ZrAgCu (space group #107); SevenNet-l3i5 (machine-learned potential); elastic constant C$_{11}$ 94.13 GPa; elastic constant C$_{12}$ 107.7 GPa; elastic constant C$_{13}$ 104.3 GPa; elastic constant C$_{33}$ 154.1 GPa; elastic constant C$_{44}$ 52.94 GPa
Ca$_{4}$ClF$_{7}$ (space group #6); mBEEF; calculated E$_{g}$ (direct) 6.780 eV
Hf$_{2}$Ta$_{3}$WC$_{6}$ (space group #164); DFT-PBEsol; heat of formation -0.67 eV per atom
CuV$_{2}$Te$_{4}$ (space group #12); DFT-r2SCAN; theoretical density 6.782 g/cm³; mean nearest-neighbour (NN) spacing 2.701 Å; lattice parameter along the a axis 14.12 Å; cell parameter along the b axis 3.966 Å; unit-cell edge length c 6.707 Å; conventional unit-cell parameter β 118.2 °